Simulation summary

Compound & System & Theory & Remark & Energy of the transition state less that on the clean surface, both relative to the gas [eV] \\
\hline
reaction Rh(C2H4)2(acac)* → Rh(C2H4)(acac)* + C2H4* on Rh(211) precovered with 4.5 Si per nm² & 1.78 nm² cell, acac: acetylacetonate & r2SCAN+rVV10//rev-vdW-DF2 & the same calculation in rev-vdW-DF2 missed its lab check on clean surfaces' barriers; the slab's lower magnetic state isn't used; it binds differently on the clean surface & 0.04 \\
N$_{2}$H$_{4}$* + I* → NH$_{2}$NH* + HI* over Mo(321) at an I precoverage of 5.4 per nm² & slab cell with a surface area of 1.11 nm² & RPBE//rev-vdW-DF2 & the layer rearranges into a higher form than its reference, and a lower one may exist; it binds differently on the clean surface & 1.65 \\
the reaction H2* → 2 H* on Ir(111) precovered with 1.2 (Cp) per nm² & 1.61 nm² cell & optB88-vdW//rev-vdW-DF2 & the same calculation in rev-vdW-DF2 missed its lab check on clean surfaces' barriers; the saddle is mainly another motion than the bond's breaking; the clean surface's cell may differ in width; the clean surface's value is doubtful & 0.07 \\
reaction Ru(C6H6)(chd)* → Ru(cyclo[CH2CHCHCHCHCH])(C6H6)* + H* on Ru(10-15) precovered with 5.9 NH per nm² & 1.69 nm² cell, chd: 1,3-cyclohexadiene & r2SCAN+rVV10//rev-vdW-DF2 & the same calculation in rev-vdW-DF2 missed its lab check on clean surfaces' barriers; the barrier may be far too high, as the path may not begin at the reactant's lowest pose; the layer rearranges into a higher form than its reference, and a lower one may exist; the search may have missed a lower arrangement of the layer; DFT didn't follow the whole path; the clean surface's value is doubtful & 2.72 \\